DFT results

| formula | system | theory | remark | result |
|---|---|---|---|---|
| amorphous gallium zinc oxide with an atomic Ga:Zn ratio of 2:1 | O atom (bonded to 2 Ga and 1 Zn at 1.82 to 1.95 Å), no defects, quench #5 | HSE06 on r2SCAN geometries | such values missed their lab check; a learned potential made the glass | quadrupole coupling C_Q of ¹⁷O 5.39 MHz |
| amorphous phase of In-Ga-Zn-O with 2:3:1 cation stoichiometry | O atom (bonded to 2 In and 1 Ga; 3.13 Å from the defect) at an O vacancy (charge 0; the missing O was bonded to 1 In and 2 Ga; nearest metals Ga at 1.6 Å, In at 1.7 Å, Ga at 2.8 Å, Ga at 3.2 Å and Ga at 3.6 Å) | r2SCAN | such values missed their lab check; a learned potential made the glass; includes a lasting rearrangement of the glass | quadrupole coupling C_Q of ¹⁷O 5.53 MHz; field-gradient asymmetry η 0.29 |
| amorphous In-Zn oxide (In:Zn = 1:5) | O atom (bonded to 2 In and 2 Zn; 3.04 Å from the defect) at an O vacancy (charge 0; the missing O was bonded to 4 Zn; nearest metals Zn at 1.6 Å, Zn at 1.7 Å, Zn at 1.8 Å, Zn at 2.0 Å and Zn at 3.4 Å) | r2SCAN | such values missed their lab check; a learned potential made the glass | quadrupole coupling C_Q of ¹⁷O 2.51 MHz; field-gradient asymmetry η 0.55 |
| amorphous phase of In-Ga-Zn-O with 2:1:2 cation stoichiometry | O atom (neighbours Ga at 1.81 Å (which has 4 O), Zn at 2.06 Å (3 O), In at 2.44 Å (6 O), In at 2.44 Å (6 O); 3.13 Å from the defect) at an O vacancy with one H 2.1 Å away (charge -1; as H on metal; the missing O was bonded to 3 In and 1 Zn; the metals nearest to the vacant site are Zn at 1.7 Å, In at 1.7 Å, In at 2.1 Å, In at 2.6 Å and Zn at 3.6 Å) | LAK on r2SCAN geometries | such values missed their lab check; a learned potential made the glass; it may ionize in a larger cell; metals trap two of the electrons, and in HSE06 such forms are almost never as stable as charge +1 | quadrupole coupling C_Q of ¹⁷O -2.92 MHz; field-gradient asymmetry η 0.48 |
| amorphous gallium zinc oxide with an atomic Ga:Zn ratio of 5:1 | O atom (bonded to 3 Ga; 2.73 Å from the defect) at an O vacancy holding one H (charge +1; as H on metal; the missing O was bonded to 3 Ga; nearest metals Ga at 1.8 Å, Ga at 1.8 Å, Ga at 2.0 Å, Zn at 2.9 Å and Ga at 3.0 Å) | LAK on r2SCAN geometries | such values missed their lab check; a learned potential made the glass | quadrupole coupling C_Q of ¹⁷O 3.95 MHz |
| amorphous phase of In-Ga-Zn-O with 5:1:6 cation stoichiometry | O atom (neighbours Zn at 1.94 Å (which has 4 O), Zn at 1.94 Å (4 O), In at 2.14 Å (6 O); 3.61 Å from the defect) at an O vacancy (charge 0; the missing O was bonded to 1 In and 3 Zn; nearest metals In at 1.8 Å, Zn at 1.9 Å, Zn at 2.1 Å, Zn at 2.7 Å and Zn at 3.7 Å) | LAK on r2SCAN geometries | such values missed their lab check; a learned potential made the glass | quadrupole coupling C_Q of ¹⁷O 3.72 MHz; field-gradient asymmetry η 0.44 |
| amorphous phase of In-Ga-Zn-O with 4:1:1 cation stoichiometry | O atom (bonded to 4 In at 2.06 to 2.25 Å), no defects, quench #6 | HSE06 on r2SCAN geometries | such values missed their lab check; a learned potential made the glass | quadrupole coupling C_Q of ¹⁷O 2.34 MHz |
| a-InGaZnO4 (cooling rate 270 K/ps) | O atom (bonded to 2 In and 2 Zn; 3.71 Å from the defect) at an O vacancy with one H 3.0 Å away (charge -1; as H on metal; the missing O was bonded to 1 In, 1 Ga and 1 Zn; the metals nearest to the vacant site are Zn at 1.6 Å, In at 2.0 Å, Ga at 2.5 Å, Zn at 3.1 Å and Zn at 3.5 Å) | r2SCAN | such values missed their lab check; a learned potential made the glass; it may ionize in a larger cell; metals trap two of the electrons, and in HSE06 such forms are almost never as stable as charge +1; includes a lasting rearrangement of the glass | quadrupole coupling C_Q of ¹⁷O -2.65 MHz; field-gradient asymmetry η 0.81 |
| amorphous In-Ga oxide (In:Ga = 2:1) | O atom (bonded to 3 In and 1 Ga; 2.69 Å from the defect) at an O vacancy (charge +2; the missing O was bonded to 2 In and 2 Ga; nearest metals Ga at 2.3 Å, Ga at 2.3 Å, In at 2.4 Å, In at 2.4 Å and In at 3.6 Å) | r2SCAN | such values missed their lab check; a learned potential made the glass | quadrupole coupling C_Q of ¹⁷O 2.63 MHz; field-gradient asymmetry η 0.69 |
| amorphous In-Ga-Zn oxide (In:Ga:Zn = 1:3:6) | O atom (bonded to 1 In, 1 Ga and 2 Zn at 1.94 to 2.20 Å), defect-free, quenched sample 7 | HSE06 on r2SCAN geometries | such values missed their lab check; a learned potential made the glass | quadrupole coupling C_Q of ¹⁷O 2.68 MHz |
| amorphous In-Ga-Zn oxide (In:Ga:Zn = 2:1:3) | O atom (bonded to 2 In and 2 Zn; 2.17 Å from the defect) at an O vacancy holding two H (charge +2; as one H on metal and a hydroxyl; the missing O was bonded to 4 In; nearest metals In at 2.2 Å, In at 2.2 Å, In at 2.5 Å, Zn at 3.0 Å and In at 3.1 Å) | r2SCAN | such values missed their lab check; a learned potential made the glass; includes a lasting rearrangement of the glass | quadrupole coupling C_Q of ¹⁷O -2.39 MHz; field-gradient asymmetry η 0.60 |
| amorphous indium zinc oxide with an atomic In:Zn ratio of 1:3 | O atom (neighbours Zn at 1.97 Å (which has 4 O), Zn at 2.00 Å (4 O), Zn at 2.03 Å (4 O), Zn at 2.15 Å (4 O); 2.53 Å from the defect) at an O vacancy (charge +2; the missing O was bonded to 4 Zn; nearest metals Zn at 2.2 Å, Zn at 2.4 Å, Zn at 2.5 Å, Zn at 2.8 Å and Zn at 3.5 Å) | r2SCAN | such values missed their lab check; a learned potential made the glass | quadrupole coupling C_Q of ¹⁷O -2.09 MHz; field-gradient asymmetry η 0.65 |